| crystal | symmetry | theory | volume per atom [Å^3/atom] |
|---|---|---|---|
| Fe3Al | Fm-3m | MEAM (force field) | 11.9 |